At the r2SCAN+rVV10 with HSE06 band edges level, Pm-3m LuPd(100) on C2/m Zn2V2O7(111) (remark: this method failed a lab check: a barrier's change between two metals on one substrate) shows a Schottky barrier height for electrons of 0.38 eV and a Schottky barrier height for holes of 3.07 eV.
According to r2SCAN, a film of a-Ta₀.₈Ba₀.₂O₂.₂ on 4H-SiC (remark: a learned potential made the glass) has a mass density of the insulator of 6.720 g cm⁻³ and an optical dielectric constant of the insulator of 3.688.
According to r2SCAN with HSE06 band edges, a Ta₂C contact to AlGaN₂(0001̄) (remark: this method failed its lab check) has a Schottky barrier height for electrons of 1.57 eV and a Schottky barrier height for holes of 2.61 eV.
At the r2SCAN level, CoSi2 on diamond(111) shows an interfacial energy γ of 3.42 J/m².
At the HSE06 + SOC level, the interface of Si₁₋ₓGeₓ (x = 0.375) with Si₁₋ₓGeₓ (x = 0.0625) on a (110) Si substrate shows a conduction band step from Si₀.₆₂₅Ge₀.₃₇₅ to Si₀.₉₃₇₅Ge₀.₀₆₂₅ of -0.067 eV, a valence band step from Si₀.₉₃₇₅Ge₀.₀₆₂₅ to Si₀.₆₂₅Ge₀.₃₇₅ of 0.340 eV, a calculated band gap Eg of Si₀.₆₂₅Ge₀.₃₇₅ of 0.795 eV and a calculated band gap Eg of Si₀.₉₃₇₅Ge₀.₀₆₂₅ of 1.068 eV.
At the r2SCAN+rVV10 with HSE06 band edges level, P-6m2 WN(10-10) on P-3m1 Ac2O3(0001) (remark: this method failed a lab check: a barrier's change between two metals on one substrate) shows a Schottky barrier height for electrons of 2.98 eV and a Schottky barrier height for holes of 1.90 eV.
At the r2SCAN+rVV10 level, Sb(0001) on top of orthorhombic perovskite-structured LaInO₃(001) shows an interfacial distance of 2.00 Å.
At the r2SCAN level, interstitial sodium at the interface of Si₀.₇₅Ge₀.₂₅ grown on (001)-oriented silicon (sheet concentration of 1.69×10¹⁴ atoms/cm²) (remark: the alloy is an ordered stand-in) shows an interface segregation energy E_seg with respect to bulk Si of -0.16 eV, an energy of segregation to the interface from within Si₀.₇₅Ge₀.₂₅ of 0.01 eV and a partition energy in Si₀.₇₅Ge₀.₂₅ relative to Si of -0.17 eV.
At the HSE06 + SOC level, AlAs0.5Sb0.5/Al0.8125Ga0.1875As0.4375Sb0.5625 on GaAs0.3125Sb0.6875(110) shows a conduction band step from AlAs₀.₅Sb₀.₅ to Al₀.₈₁₂₅Ga₀.₁₈₇₅As₀.₄₃₇₅Sb₀.₅₆₂₅ of 0.086 eV, a valence band step from Al₀.₈₁₂₅Ga₀.₁₈₇₅As₀.₄₃₇₅Sb₀.₅₆₂₅ to AlAs₀.₅Sb₀.₅ of -0.135 eV, a calculated band gap Eg of AlAs₀.₅Sb₀.₅ of 1.566 eV and a calculated band gap Eg of Al₀.₈₁₂₅Ga₀.₁₈₇₅As₀.₄₃₇₅Sb₀.₅₆₂₅ of 1.517 eV.
According to r2SCAN with hybrid band edges, a film of a-Si₀.₉Al₀.₁O₁.₄₂N₀.₃₅ on 4H-SiC (remark: a learned potential made the glass; this method failed a lab check: barrier for electrons) has a conduction band discontinuity (Si₀.₉Al₀.₁O₁.₄₂N₀.₃₅ relative to 4H-SiC) of 2.629 eV.
According to r2SCAN+rVV10, cubic MgAl₂O₄(100) deposited on hexagonal WN(101̄2) (remark: an idealized interface; this method failed its lab check) has an ion-relaxed inverse interfacial capacitance Ci⁻¹ of 0.5 m²/F and an excess equivalent oxide thickness Δteq with ions relaxed in the field of 0.2 Å.
At the HSE06 + SOC level, the interface of Si₀.₅₉₃₇₅Ge₀.₂₈₁₂₅Sn₀.₁₂₅ with Si₁₋ₓGeₓ (x = 0.78125) on a (001) Ge substrate shows a conduction band step from Si₀.₅₉₃₇₅Ge₀.₂₈₁₂₅Sn₀.₁₂₅ to Si₀.₂₁₈₇₅Ge₀.₇₈₁₂₅ of 0.217 eV, a valence band step from Si₀.₂₁₈₇₅Ge₀.₇₈₁₂₅ to Si₀.₅₉₃₇₅Ge₀.₂₈₁₂₅Sn₀.₁₂₅ of -0.165 eV, a calculated band gap Eg of Si₀.₅₉₃₇₅Ge₀.₂₈₁₂₅Sn₀.₁₂₅ of 0.761 eV and a calculated band gap Eg of Si₀.₂₁₈₇₅Ge₀.₇₈₁₂₅ of 0.813 eV.